Calculated properties

formula; theory; remark; electron barrier height [eV]; hole barrier height [eV]; observed
film of cubic RuAl (100) on B1 MgO (100), fit 2; r²SCAN+rVV10 with HSE06 band edges; this method failed a lab check: a barrier's change between two metals on one substrate; 3.12; 3.57; -
film of hexagonal Cd (0001) on tetragonal Ba₄As₂O (101); r²SCAN+rVV10 with HSE06 band edges; this method failed a lab check: a barrier's change between two metals on one substrate; 0.409; 0.724; -
film of cubic YMg (100) on orthorhombic Y₃GaO₆ (110); r²SCAN+rVV10 with HSE06 band edges; this method failed a lab check: a barrier's change between two metals on one substrate; 1.20; 4.24; -
film of hexagonal NiAs (10-10) on rhombohedral Ga₂O₃ (01-12); r²SCAN+rVV10 with HSE06 band edges; this method failed a lab check: a barrier's change between two metals on one substrate; 2.21; 2.42; -
Gd/AlGaSb₂ (001) Schottky junction; r²SCAN with HSE06 band edges; "this method failed a lab check: a barrier's change between two contacts on one III–V crystal; this method failed a lab check: a barrier's change between two nitrides or other such compounds on Si or Ge; 4f levels left out"; 0.0182; 0.830; -
Pnma Pt3Ge2(001) on I41/amd CaCrO4(100); r²SCAN+rVV10 with HSE06 band edges; this method failed a lab check: a barrier's change between two metals on one substrate; 0.285; 3.27; -
film of pyrite CuS₂ (110) on orthorhombic perovskite YScO₃ (001); r²SCAN+rVV10 with HSE06 band edges; this method failed a lab check: a barrier's change between two metals on one substrate; 4.43; 1.87; -
film of face-centered cubic Au (111) on orthorhombic PbO (100); r²SCAN+rVV10 with HSE06 band edges; this method failed a lab check: a barrier's change between two metals on one substrate; 1.23; 1.67; -
film of cubic TiW (100) [bcc (100)] on trigonal SiO₂ (01-11); r²SCAN+rVV10 with HSE06 band edges; this method failed a lab check: a barrier's change between two metals on one substrate; 2.68; 5.18; -
film of CsCl-type PrMg (110) on bixbyite Dy₂O₃ (110); r²SCAN+rVV10 with HSE06 band edges; "this method failed a lab check: a barrier's change between two metals on one substrate; 4f levels left out"; 0.886; 4.61; -
film of cubic LaRh₂ (110) on cubic CeO₂ (110); r²SCAN+rVV10 with HSE06 band edges; this method failed a lab check: a barrier's change between two metals on one substrate; 0.727; 2.75; -
film of fcc Ni (100) on cubic RuSi (100); r²SCAN+rVV10 with HSE06 band edges; this method failed a lab check: a barrier's change between two metals on one substrate; 0.428; 0.269; -
P4/mbm Hf3Ge2(110) on Pnma GeS(001); r²SCAN+rVV10 with HSE06 band edges; this method failed a lab check: a barrier's change between two metals on one substrate; 1.14; 0.547; -
film of cubic NiAl (110) on rhombohedral MgPdF₆ (21-3-2); r²SCAN+rVV10 with HSE06 band edges; this method failed a lab check: a barrier's change between two metals on one substrate; 1.03; 3.21; -
HfSi/Si (111) Schottky junction; r²SCAN with HSE06 band edges; -; 0.187; 0.932; HfSi on Si: Schottky barrier for electrons 0.53 eV (n-type, highest reported value)
film of tetragonal NbTe₄ (100) on hexagonal MoS₂ (0001), fit 2; r²SCAN+rVV10 with HSE06 band edges; this method failed a lab check: a barrier's change between two metals on one substrate; 0.721; 0.726; -
Tl on Ge(001); r²SCAN with HSE06 band edges; -; 0.707; -0.0543; -
film of body-centered cubic Ta (100) on cubic RuSi (100), fit 2; r²SCAN+rVV10 with HSE06 band edges; this method failed a lab check: a barrier's change between two metals on one substrate; 0.401; 0.295; -
Al on InAlP2(001); r²SCAN with HSE06 band edges; "this method failed a lab check: a barrier's change between two contacts on one III–V crystal; this method failed a lab check: a barrier's change between two nitrides or other such compounds on Si or Ge"; 1.09; 1.14; -
P63/mmc Zn(0001) on P63mc BeO(10-10); r²SCAN+rVV10 with HSE06 band edges; this method failed a lab check: a barrier's change between two metals on one substrate; 4.48; 5.12; -
Ga (010)/ML phosphorene; r²SCAN+rVV10 with HSE06 band edges; "the sheet didn't stay whole; this method failed a lab check: a barrier's change between two contacts, against spectra"; 0.692; 0.825; -
Fm-3m Ag(110) on Pmn21 Cu2CdSiS4(010); r²SCAN+rVV10 with HSE06 band edges; this method failed a lab check: a barrier's change between two metals on one substrate; 0.995; 1.36; -
Y₃Si₅/AlP (001) Schottky junction; r²SCAN with HSE06 band edges; "this method failed a lab check: a barrier's change between two contacts on one III–V crystal; this method failed a lab check: a barrier's change between two nitrides or other such compounds on Si or Ge"; 0.448; 1.81; -
Pm-3m HfRu(100) on P6322 CaTa4O11(10-12); r²SCAN+rVV10 with HSE06 band edges; this method failed a lab check: a barrier's change between two metals on one substrate; 0.444; 4.51; -